DFT results

Task: estimate the SOGGA11 result for Zr4Fe3RuCo16 [P-43m] (remark: doubtful: it includes the strain energy of another functional's geometry).
Answer: energy of mixing ΔE_mix (reference states: ZrFeCo4 and ZrRuCo4, both in space group F-43m) 0.493 meV per atom